[SOGGA] AgGaTe2 (P21/c), (010) surface, 12.2 Å film: CBM depth below vacuum = 4.07 eV
[LDA] PtSe₂Te₂Zr (Cm), atomically thin sheet, number of layers: 1 (remark: doubtful): CBM depth below vacuum = 4.91 eV
[PBEsol] As₃Ga₆P₂Sb (Cm), (010) surface, 6.0 Å thin film: CBM depth below vacuum = 4.63 eV
[HISS] As₂Se₃, sulfur on the selenium site (S_Se) (3-fold site) in a sheet, 1 in every 27 substituted (remark: doubtful): CBM depth below vacuum = 4.47 eV
[r²SCAN] chalcopyrite MgSb₂Sn, (110) surface, 9.2 Å thin film: CBM depth below vacuum = 4.39 eV
[vdW-DF3-opt1] BaBeHP (P3m1), (11-20) surface, 13.9 Å thin film: CBM depth below vacuum = 2.45 eV
[LDA] NaLiZnO₂ (sodium lithium zinc oxide) (C2/m), (100) surface, 15.8 Å thin film: CBM depth below vacuum = 2.51 eV
[GAM] ordered Mg₀.₅Zn₀.₅Se (Pna2₁), (100) surface, 10.6 Å thin film: CBM depth below vacuum = 3.59 eV
[r²SCAN+D3(BJ)-ATM] CdZn2S3 (P31m), (10-10) surface, 11.7 Å film: CBM depth below vacuum = 3.64 eV
[r²SCAN] scheelite F₄LiY, (101) surface, 9.3 Å thin film (remark: doubtful: the cell's symmetry or starting geometry may have kept it from a lower structure): CBM depth below vacuum = 1.00 eV
[rVV10] H₂LiN (C2/c), atomically thin sheet, 3-layer-thick film: CBM depth below vacuum = 1.94 eV
[LDA] ordered MoS₁.₅Te₀.₅ (C2/m), atomically thin sheet, number of layers: 1 (remark: doubtful): CBM depth below vacuum = 3.73 eV